Calculated properties

HSE06 on r2SCAN+rVV10 geometries run on Al-doped antipolar orthorhombic Pbca Hf0.25Zr0.75O2 with 6.25% Al on the cation sites and 1.56% charge-compensating O vacancies on the O sites, cell and ions relaxed to zero stress, single Zr23Hf7Al2O63 SQS cell (remark: not checked against measurements) finished: ΔE relative to the polar Pca2_1 phase = 12.5 meV per formula unit
HSE06 on r2SCAN+rVV10 geometries run on antipolar orthorhombic HfO2 (Pbca) with 6.25 cat.% Y, 6.25 cat.% Gd and charge-compensating oxygen vacancies (3.12% of O sites), cell and ions relaxed to zero stress, single Hf28Y2Gd2O62 SQS cell (remark: not checked against measurements) finished: ΔE relative to the polar Pca2_1 phase = -0.9 meV per formula unit
HSE06 on r2SCAN+rVV10 geometries run on P21/c Hf0.5Zr0.5O2 with Se substituting for 6.25% of the anions, cell and ions relaxed to zero stress, single Hf16Zr16O60Se4 SQS cell (remark: not checked against measurements) finished: ΔE relative to the polar Pca2_1 phase = -97.3 meV per formula unit
DFT-LDA run on tetragonal (P42/nmc) HfO2 with N on 3.12% and H on 3.12% of the anion sites, variable-cell relaxation to zero stress, Hf32O60N2H2 supercell (remark: the same calculation in r2SCAN+rVV10 missed its lab check) finished: ΔE relative to the polar Pca2_1 phase = 59.5 meV per formula unit
HSE06 on r2SCAN+rVV10 geometries run on Mg/W-codoped Hf0.5Zr0.5O2 in the antipolar Pbca phase, 3.12 cation% Mg and 3.12 cation% W, cell and ions relaxed to zero stress, single Hf15Zr15MgWO64 SQS cell (remark: not checked against measurements) finished: ΔE relative to the polar Pca2_1 phase = -9.0 meV per formula unit
HSE06 on r2SCAN+rVV10 geometries run on non-polar orthorhombic (Pbcn) HfO2 with Mg on 6.25% of the cation sites and Nb on 12.5% of the cation sites, stress-free, one quasi-random Hf26Nb4Mg2O64 cell (remark: not checked against measurements) finished: ΔE relative to the polar Pca2_1 phase = -17.7 meV per formula unit
DFT-LDA run on tetragonal (P42/nmc) ZrO2 with S on 6.25% of the anion sites, stress-free, Zr32O60S4 cell (remark: the same calculation in r2SCAN+rVV10 missed its lab check; the tetragonal cell is distorted, and is tetragonal only on average) finished: ΔE relative to the polar Pca2_1 phase = 40.9 meV per formula unit
HSE06 on r2SCAN+rVV10 geometries run on co-substituted antipolar Pbca-ZrO2 with Al at a cation fraction of 3.12% and Cl at an anion fraction of 1.56%, cell and ions relaxed to zero stress, single Zr31AlO63Cl SQS cell (remark: not checked against measurements) finished: ΔE relative to the polar Pca2_1 phase = 7.4 meV per formula unit
DFT (PBEsol) run on P21/c ZrO2 co-doped with 6.25% Nb on the cation sublattice and 3.12% N on the anion sublattice, cell and ions relaxed to zero stress, single Zr30Nb2O62N2 SQS cell (remark: not checked against measurements) finished: ΔE relative to the polar Pca2_1 phase = -59.1 meV per formula unit
DFT (PBEsol) run on Al/W-codoped Hf0.5Zr0.5O2 in the antipolar Pbca phase, 6.25 cation% Al and 3.12 cation% W, cell and ions relaxed to zero stress, single Zr15Hf14Al2WO64 SQS cell (remark: not checked against measurements) finished: ΔE relative to the polar Pca2_1 phase = 1.7 meV per formula unit
DFT (PBEsol) run on tetragonal (P42/nmc) ZrO2 with Se on 1.56% of the anion sites, stress-free, Zr32O63Se cell (remark: the same calculation in r2SCAN+rVV10 missed its lab check) finished: ΔE relative to the polar Pca2_1 phase = 39.0 meV per formula unit
HSE06 on r2SCAN+rVV10 geometries run on tetragonal (P42/nmc) HfO2 with La on 12.5% of the cation sites and compensating vacancies on 3.12% of the O sites, with the dopants filling adjacent cation planes in turn, normal to the polar phase's c axis, stress-free, Hf28La4O62 cell (remark: the same calculation in r2SCAN+rVV10 missed its lab check; the polar phase is strongly distorted; the tetragonal cell is distorted, and is tetragonal only on average) finished: ΔE relative to the polar Pca2_1 phase = -28.0 meV per formula unit
DFT (PBEsol) run on non-polar orthorhombic (Pbcn) ZrO2 with N on 3.12% of the anion sites and Cl on 3.12% of the anion sites, stress-free, Zr32O60N2Cl2 cell (remark: not checked against measurements) finished: ΔE relative to the polar Pca2_1 phase = 65.8 meV per formula unit
HSE06 on r2SCAN+rVV10 geometries run on tetragonal (P42/nmc) ZrO2 with Se on 3.12% of the anion sites, stress-free, Zr32O62Se2 cell (remark: the same calculation in r2SCAN+rVV10 missed its lab check; the tetragonal cell is distorted, and is tetragonal only on average) finished: ΔE relative to the polar Pca2_1 phase = 15.7 meV per formula unit
HSE06 on r2SCAN+rVV10 geometries run on Sr-W co-doped m-Hf0.5Zr0.5O2 (P21/c), 3.12 cat% Sr and 3.12 cat% W, cell and ions relaxed to zero stress, single Hf15Zr15SrWO64 SQS cell (remark: not checked against measurements) finished: ΔE relative to the polar Pca2_1 phase = -52.4 meV per formula unit
HSE06 on r2SCAN+rVV10 geometries run on orthorhombic Pbca (antipolar) Hf0.5Zr0.5O2 doped with La at a 6.25% cation-site fraction and O-deficient through 1.56% compensating and 1.56% uncompensated O-site vacancies, cell and ions relaxed to zero stress, single Hf15Zr15La2O62 SQS cell (remark: not checked against measurements) finished: ΔE relative to the polar Pca2_1 phase = -2.1 meV per formula unit
DFT (PBEsol) run on tetragonal (P42/nmc) Hf0.5Zr0.5O2 co-doped with Al on 3.12% and Sc on 3.12% of the cation sites, with compensating vacancies on 1.56% of the O sites, cell and ions relaxed to zero stress, single Hf15Zr15AlScO63 SQS cell (remark: the same calculation in r2SCAN+rVV10 missed its lab check) finished: ΔE relative to the polar Pca2_1 phase = 19.1 meV per formula unit
DFT (PBEsol) run on tetragonal-phase Hf0.5Zr0.5O2 (P42/nmc) with substitutional carbon on 3.12% of the anion sublattice and 3.12% of oxygen sites left empty as compensating vacancies, cell and ions relaxed to zero stress, single Hf16Zr16C2O60 SQS cell (remark: the same calculation in r2SCAN+rVV10 missed its lab check) finished: ΔE relative to the polar Pca2_1 phase = 3.7 meV per formula unit
r2SCAN+rVV10 run on non-polar orthorhombic (Pbcn) Hf0.5Zr0.5O2 with Y on 3.12% of the cation sites and H on 1.56% of the anion sites, stress-free, one quasi-random Zr16Hf15YO63H cell (remark: not checked against measurements) finished: ΔE relative to the polar Pca2_1 phase = 95.9 meV per formula unit
DFT (PBEsol) run on antipolar orthorhombic HfO2 (Pbca) with 6.25 cat.% Al, 6.25 cat.% Gd and charge-compensating oxygen vacancies (3.12% of O sites), cell and ions relaxed to zero stress, single Hf28Al2Gd2O62 SQS cell (remark: not checked against measurements; the polar phase is strongly distorted) finished: ΔE relative to the polar Pca2_1 phase = -10.5 meV per formula unit
HSE06 on r2SCAN+rVV10 geometries run on silicon and titanium co-doped o-HfO2 (Pbcn), dopant contents 3.12% Si and 3.12% Ti of cation sites, cell and ions relaxed to zero stress, single Hf30SiTiO64 SQS cell (remark: not checked against measurements) finished: ΔE relative to the polar Pca2_1 phase = -26.2 meV per formula unit
HSE06 on r2SCAN+rVV10 geometries run on Ca-doped m-Hf0.75Zr0.25O2 (P21/c), 6.25 cat% Ca, with 3.12% compensating O vacancies, cell and ions relaxed to zero stress, single Hf23Zr7Ca2O62 SQS cell (remark: not checked against measurements) finished: ΔE relative to the polar Pca2_1 phase = -55.3 meV per formula unit
HSE06 on r2SCAN+rVV10 geometries run on Al-P co-doped m-Hf0.5Zr0.5O2 (P21/c), 6.25 cat% Al and 6.25 cat% P, cell and ions relaxed to zero stress, single Hf14Zr14Al2P2O64 SQS cell (remark: not checked against measurements; a more distorted form of the stress-free monoclinic phase is lower) finished: ΔE relative to the polar Pca2_1 phase = -74.4 meV per formula unit
r2SCAN meta-GGA run on co-substituted antipolar Pbca-ZrO2 with Y at a cation fraction of 3.12% and Cl at an anion fraction of 1.56%, cell and ions relaxed to zero stress, single Zr31YO63Cl SQS cell (remark: not checked against measurements) finished: ΔE relative to the polar Pca2_1 phase = -12.1 meV per formula unit